Simulation summary

1. Pt2RhMg2Sc5 [P4/mbm, tetragonal]: r2SCAN meta-GGA (remark: metallic, and in good metals electrons carry most of the heat) Pugh's ratio B/G 3.46, longitudinal wave speed c_L 4.57 km s⁻¹, transverse sound velocity 2.09 km s⁻¹, Debye-averaged speed of sound 2.35 km s⁻¹, θ_Debye 255 K, lower limit of lattice thermal conductivity 0.65 W/m·K
2. CuPt3Ni2 [P4/mmm, tetragonal]: r2SCAN meta-GGA reflectivity at 450 nm 63 %, reflectivity at 550 nm 66 %, reflectivity at 633 nm 71 %, reflectivity at 650 nm 71 %
3. AlAg2Mg [Fm-3m, cubic]: r2SCAN meta-GGA average partial charge on magnesium by Bader partitioning 1.61 e, average partial charge on silver by Bader partitioning -1.19 e, average partial charge on aluminum by Bader partitioning 0.77 e
4. Tl2AgMnBr6 [C2/m]: HSE06 hybrid DFT largest sphere-integrated Mn moment magnitude 4.28 μB, largest sphere-integrated Ag moment magnitude 0.16 μB
5. CdLiAsS4 [I-4, tetragonal]: r2SCAN+rVV10 absolute value of eQV_zz/h at the sulfur nucleus 34.9 MHz, highest S NQR frequency 17.9 MHz
6. Pt7Ga2Sn [I4/mmm]: r2SCAN meta-GGA mean Pt Bader volume 18.7 Å3, mean Ga Bader volume 9.7 Å3, mean Sn Bader volume 13.5 Å3
7. GaAu2Pd6 [P42/mnm, tetragonal]: r2SCAN meta-GGA average interband contribution to Im(ε) in the 800–2500 nm range 37
8. V3Ta2Si4 [P21/c, monoclinic]: r2SCAN meta-GGA mean Ta Bader volume 14.6 Å3, mean V Bader volume 10.1 Å3, mean Si Bader volume 16.2 Å3
9. RhBaF5 [C2/c, monoclinic]: r2SCAN meta-GGA average partial charge on barium by Bader partitioning 1.76 e, average partial charge on rhodium by Bader partitioning 1.71 e, average partial charge on fluorine by Bader partitioning -0.69 e
10. Al5Ag5Ca2 [Pmmm, orthorhombic]: r2SCAN meta-GGA mean Ca Bader volume 14.5 Å3, mean Ag Bader volume 24.1 Å3, mean Al Bader volume 16.6 Å3
11. IrBr3 [C2/m]: r2SCAN+rVV10 average partial charge on iridium by Bader partitioning 0.68 e, average partial charge on bromine by Bader partitioning -0.23 e
12. divanadium trisulfide (V2S3) [P21/m, monoclinic]: r2SCAN meta-GGA net magnetization 0.0 μ_B/atom
13. TiLiNa2F6 [P21/c, monoclinic]: r2SCAN+U Ti–F nearest-neighbor distance 1.94 Å, Li–F nearest-neighbor distance 2.00 Å, Na–F nearest-neighbor distance 2.27 Å
14. Hf5P6 [C2/m]: r2SCAN meta-GGA reflectivity at 450 nm 38 %, reflectivity at 550 nm 36 %, reflectivity at 633 nm 38 %, reflectivity at 650 nm 39 %
15. PdSc2 [P-62m, hexagonal]: r2SCAN meta-GGA λ at the reflectance dip 400 nm, reflectance R(λ_dip) 36 %
16. RhSrO3 [Cmcm, orthorhombic]: r2SCAN meta-GGA bulk modulus 166 GPa
17. BaI3 [P-1, triclinic]: r2SCAN+rVV10 shortest I–I distance 2.87 Å, Ba–I nearest-neighbor distance 3.39 Å
18. InMgTbCl6 [P-31c, trigonal]: r2SCAN+rVV10 average electron effective mass 2.40 m_0
19. AlRh5Hf2B2 [P4/mbm, tetragonal]: r2SCAN meta-GGA average interband contribution to Im(ε) in the 800–2500 nm range 22
20. NiPd7Pt4 [P-3m1]: r2SCAN meta-GGA volume per atom 15 Å³ per atom
21. Sr2Rh2Al3 [C2/m]: r2SCAN meta-GGA Rh–Al nearest-neighbor distance 2.53 Å, Sr–Rh nearest-neighbor distance 3.10 Å
22. Al12Cu7Mg2 [P-6, hexagonal]: r2SCAN meta-GGA shear elastic modulus 35.1 GPa, elastic modulus 92.5 GPa, Poisson's ratio 0.32, ρ 4.35 g cm⁻³, hydrostatic bulk modulus 68.0 GPa, A_U 9.2
23. Sr2SnSe4 [P21/c]: r2SCAN+rVV10 shifted to the HSE06 gap refractive index n along [100] at λ = 589 nm 2.61, b-axis refractive index at 589 nm 2.89, index of refraction at 589 nm for light polarized perpendicular to the ab-plane 2.98
24. Ti3SiC [Pnma]: r2SCAN meta-GGA ε″ (interband, 3 eV) 14, ε″ (interband, 5 eV) 10